LiDySe₂ (R3̄m) was studied in HSE, where its theoretical band gap equals 0.00 eV. ordered GaP₀.₂₅As₀.₅Sb₀.₂₅ (P3m1) was studied in DFT-LDA, where its formation energy equals -0.25 eV/atom.